{"compound": "Ni3Sb (nickel antimonide)", "space_group": "P6_3/mmc", "method": "PBEsol", "square-wire resistivity ρ (w = 8 nm, T = 300 K) [micro-ohm cm]": 16.0}
{"compound": "intermetallic LiAuSn", "space_group": "P6_3/mmc", "method": "PBEsol", "square-wire resistivity ρ (w = 8 nm, T = 300 K) [micro-ohm cm]": 19.5}
{"compound": "intermetallic LiIrPtGa", "space_group": "F-43m", "method": "PBEsol", "square-wire resistivity ρ (w = 8 nm, T = 300 K) [micro-ohm cm]": 14.1}
{"compound": "K2Cd2SnP (potassium cadmium tin phosphide)", "space_group": "P4mm", "method": "PBEsol", "square-wire resistivity ρ (w = 8 nm, T = 300 K) [micro-ohm cm]": 27.5}
{"compound": "CsCl-type PdLu", "method": "PBEsol", "square-wire resistivity ρ (w = 8 nm, T = 300 K) [micro-ohm cm]": 14.1}
{"compound": "Hf2NiP (hafnium nickel phosphide)", "space_group": "Amm2", "method": "PBEsol", "square-wire resistivity ρ (w = 8 nm, T = 300 K) [micro-ohm cm]": 40.5}
{"compound": "tetragonal LaC2", "space_group": "I4/mmm", "method": "PBEsol", "square-wire resistivity ρ (w = 8 nm, T = 300 K) [micro-ohm cm]": 20.9}
{"compound": "Ni4PdInP (nickel palladium indium phosphide)", "space_group": "P4/mmm", "method": "PBEsol", "square-wire resistivity ρ (w = 8 nm, T = 300 K) [micro-ohm cm]": 30.1}
{"compound": "Sc3Ir3SiP2", "space_group": "P-62m", "method": "PBEsol", "square-wire resistivity ρ (w = 8 nm, T = 300 K) [micro-ohm cm]": 20.4}
{"compound": "PbTaS2 (lead tantalum sulfide)", "space_group": "P6_3/mmc", "method": "PBEsol", "square-wire resistivity ρ (w = 8 nm, T = 300 K) [micro-ohm cm]": 24.1}
{"compound": "intermetallic AuIn", "space_group": "P6_3/mmc", "method": "PBEsol", "square-wire resistivity ρ (w = 8 nm, T = 300 K) [micro-ohm cm]": 21.7}
{"compound": "ScLiB2C2", "space_group": "P-6m2", "method": "PBEsol", "square-wire resistivity ρ (w = 8 nm, T = 300 K) [micro-ohm cm]": 23.3}